| Crystal | Space group | Case | Method | Result |
|---|---|---|---|---|
| CdI2-type HfSe2 | - | uniaxial [0001] strain of -1% | r²SCAN+D3(BJ) | E(ε) − E(0) 0.360 meV/atom; uniaxial stress σ (positive in tension) -0.395 GPa |
| Ca2 F6 Hg1 | Immm | biaxially strained by -2.4% in the (001) plane | DFT (LDA) | E(ε) − E(0) 7.715 meV/atom; direction-averaged in-plane stress σip (positive for tension) -4.094 GPa |
| FeRhCoSi | F-43m | -2% uniaxial strain along [001] | MACE-MPA-0 (machine-learned potential) | E(ε) − E(0) 1.478 meV/atom; uniaxial stress σ (positive in tension) -2.041 GPa |
| O8 Sn1 Sr1 V2 | P-3m1 | -4.5% (11-20) biaxial strain, out-of-plane dimension fixed | MACE-MPA-0 (machine-learned potential) | E(ε) − E(0) 36.04 meV/atom; direction-averaged in-plane stress σip (positive for tension) -8.286 GPa |
| HfGeO4 | Cmmm | +2% biaxial strain in the (001) plane | DFT-r2SCAN | E(ε) − E(0) 10.46 meV/atom; direction-averaged in-plane stress σip (positive for tension) 7.837 GPa |
| Au1 Ga1 Ni2 | P4/mmm | +2.4% (001) biaxial strain, out-of-plane dimension fixed | PET-OMat-S (machine-learned potential) | E(ε) − E(0) 15.32 meV/atom; direction-averaged in-plane stress σip (positive for tension) 7.268 GPa |
| Hg1 Sb4 Sn2 Zn1 | I-4 | applied [110]–[001] shear of +1.5% | DFT (LDA) | E(ε) − E(0) 0.637 meV/atom; τ 0.426 GPa |
| Al1 B3 Ga2 N2 P4 | Cm | biaxially strained by -0.75% in the (001) plane | DFT-r2SCAN | E(ε) − E(0) 1.382 meV/atom; direction-averaged in-plane stress σip (positive for tension) -2.264 GPa |
| wurtzite CdTe | - | biaxially strained by +1% in the (11-20) plane | Stillinger-Weber (force field) | E(ε) − E(0) 1.161 meV/atom; direction-averaged in-plane stress σip (positive for tension) 0.537 GPa |
| ordered CdS0.8Se0.2 | Cm | under uniaxial strain of +4.5% in the [010] direction, other dimensions fixed | DFT-PBEsol | E(ε) − E(0) 13.56 meV/atom; uniaxial stress σ (positive in tension) 3.723 GPa |
| open-framework Si (Si24) | - | under uniaxial strain of +1.6% in the [010] direction, other dimensions fixed | SevenNet-l3i5 (machine-learned potential) | E(ε) − E(0) 2.560 meV/atom; uniaxial stress σ (positive in tension) 2.308 GPa |
| wurtzite CdSe | P63mc | biaxially strained by -1% in the (10-10) plane | DFT-r2SCAN | E(ε) − E(0) 1.219 meV/atom; direction-averaged in-plane stress σip (positive for tension) -0.679 GPa |
| w-BN | P63mc | applied [1-100]–[11-20] shear of +3.38% | non-SCC DFTB (tight binding) | E(ε) − E(0) 7.031 meV/atom; τ 10.45 GPa |
| orthorhombic GeS | Pnma | uniaxial [001] strain of -0.8% | rVV10 | E(ε) − E(0) 0.097 meV/atom; uniaxial stress σ (positive in tension) -0.179 GPa |
| Ga1 Ir1 Mg1 | I4mm | +2% (001) biaxial strain, out-of-plane dimension fixed | PET-OMat-S (machine-learned potential) | E(ε) − E(0) 9.331 meV/atom; direction-averaged in-plane stress σip (positive for tension) 4.684 GPa |
| As1 Ga1 In5 P5 | P3m1 | biaxially strained by +2% in the (11-20) plane | DFT-PBEsol | E(ε) − E(0) 7.620 meV/atom; direction-averaged in-plane stress σip (positive for tension) 2.375 GPa |